Simulation summary

compound & symmetry & case & method & result \\
\hline
Al$_{7}$P$_{6}$Sb & Cm & under 0.5 GPa & r²SCANh & calculated E$_{g}$ (direct) 1.297 eV \\
Y3ScO6 & R-3 & +2.25% biaxial strain in the (10-10) plane, other dimensions held & HSE06 hybrid DFT & calculated E$_{g}$ (direct) 5.936 eV; E$_{strain}$ 14.48 meV atom⁻¹; average in-plane stress (tensile positive) 7.280 GPa \\